{"compound": "Mo₂Cr", "space_group": "P3̄m1", "method": "WC+SOC", "remark": "doubtful", "Fermi velocity averaged over the Fermi surface [10⁵ m/s]": 4.860}
{"compound": "1T-HfSe₂", "system": "-1.5% [112̄0] uniaxial strain", "method": "rev-vdW-DF2", "total energy per atom referenced to zero strain [meV/atom]": 2.146, "applied uniaxial stress (σ > 0 for tension) [GPa]": -1.864}
{"compound": "Fe₃CoB₄", "space_group": "Pm", "system": "+2% [001] uniaxial strain", "method": "PET-OMat-S (machine-learned potential)", "average volume per atom [Å³/atom]": 8.0}
{"compound": "Cs₂RbCl₃", "space_group": "I4/mmm", "method": "PBE", "average volume per atom [Å³/atom]": 42.2}
{"compound": "PbTiN₂", "space_group": "R3̄m", "method": "PBE", "mean density of states in a window of roughly ±0.2 eV centred on EF [states/eV per atom]": 0.157, "Fermi velocity averaged over the Fermi surface [10⁵ m/s]": 2.950}
{"compound": "Sr₂CuO₂I₂", "system": "two-dimensional structure, both in-plane lattice constants changed by -1%", "method": "PBE", "work function [eV]": 6.06}
{"compound": "AgFeTi₂F₁₁", "space_group": "C2/m", "method": "PBE+U", "average volume per atom [Å³/atom]": 13.9}
{"compound": "HfTiO4", "space_group": "Pmmm", "system": "+4.5% shear strain between [100] and [010]", "method": "PET-MAD-S 1.6 (machine-learned potential)", "total energy per atom referenced to zero strain [meV/atom]": 8.313, "shearing stress (τ) [GPa]": 5.130}
{"compound": "GaAl2P3", "space_group": "P3m1", "method": "PBE", "remark": "without LO-TO splitting", "ω_max(Γ) [1/cm]": 433}
{"compound": "In2GaAs3", "space_group": "P3m1", "method": "PET-MAD-S 1.6 (machine-learned potential)", "bulk modulus [GPa]": 57}
{"compound": "CuGeO₂", "space_group": "P4/nmm", "method": "r2SCAN", "ΔEf [eV per atom]": -0.78}
{"compound": "Hf₂ZrNbO₈", "space_group": "Pmm2", "system": "+1.5% [100] uniaxial strain", "method": "AM05", "remark": "doubtful", "mean density of states in a window of roughly ±0.4 eV centred on EF [states/eV per atom]": 0.257}
{"compound": "ordered Si₂.₅Ge₀.₅N₄", "space_group": "Cc", "system": "ε = -2.4% along [100], all other strain components zero", "method": "r2SCAN", "remark": "doubtful", "total energy per atom referenced to zero strain [meV/atom]": 8.323}
{"compound": "C14 HfFe2", "space_group": "P63/mmc", "method": "PBEsol", "volumetric mass density [g cm⁻³]": 11.94, "average nearest-neighbor distance [Å]": 2.555, "cell length a [Å]": 4.854, "c [Å]": 7.913, "average distance from the Hf site to its 16 nearest neighbors [Å]": 2.875, "experiment": "a = 4.978, c = 8.137 Å (MgZn2 type (C14))"}
{"compound": "ordered Sc₀.₈Al₀.₂N", "space_group": "R3̄m", "system": "+1.2% (0001) biaxial strain", "method": "PBE", "remark": "doubtful: the gap is so narrow that the bands may be crossed or inverted", "calculated direct band gap [eV]": 1.325}
{"compound": "CoNiCu", "space_group": "I4mm", "system": "+1% biaxial strain in the (100) plane", "method": "EAM (force field)", "total energy per atom referenced to zero strain [meV/atom]": 2.140, "average in-plane stress (tensile positive) [GPa]": 2.906}
{"compound": "Ga₃PAsSb", "space_group": "Imm2", "method": "PET-MAD-S 1.6 (machine-learned potential)", "lowest zone-centre optic mode frequency (negative when imaginary) [1/cm]": 68.02}
{"compound": "Ni₂CuAl₃", "space_group": "Pm", "system": "+1.5% (100) biaxial strain", "method": "PBEsol", "average volume per atom [Å³/atom]": 12.8}
{"compound": "LaAs₂FeO₆", "space_group": "R3", "system": "with the lattice vectors of LaSb₂FeO₆", "method": "PBEsol", "average nearest-neighbor distance [Å]": 1.905, "average distance from the As site to its 3 nearest neighbors [Å]": 1.844}
{"compound": "ordered Si₀.₂₅Ge₀.₇₅", "space_group": "P3m1", "system": "biaxially strained by +3% in the (0001) plane, cell otherwise fixed", "method": "PBEsol", "average nearest-neighbor distance [Å]": 2.458, "minimum first-shell distance around Ge [Å]": 2.433, "maximum first-shell bond length around germanium [Å]": 2.494}
{"compound": "rocksalt ZrN", "space_group": "Fm3̄m", "method": "revPBE", "mean density of states in a window of roughly ±0.2 eV centred on EF [states/eV per atom]": 0.347, "Fermi velocity averaged over the Fermi surface [10⁵ m/s]": 9.852, "arithmetic mean of the Voigt and Reuss shear moduli [GPa]": 147.4, "E_VRH [GPa]": 367.5, "C11 [GPa]": 509.8, "C12 [GPa]": 107.4, "experiment": "shear modulus = 153 GPa (rock salt, average shear modulus), Young's modulus = 510 GPa (fcc), C11 = 471 GPa (rock salt), C12 = 88 GPa (rock salt)"}
{"compound": "InBN₂", "space_group": "P3m1", "method": "GW (G₀W₀@PBE)", "calculated band gap [eV]": 1.29}
{"compound": "VWSi4", "space_group": "F222", "system": "on the lattice of TiWSi4", "method": "SCAN", "mean density of states in a window of roughly ±0.2 eV centred on EF [states/eV per atom]": 0.518}
{"compound": "CrGa₄", "space_group": "Im3̄m", "method": "PET-OMat-S (machine-learned potential)", "ΔEf [eV per atom]": -0.13}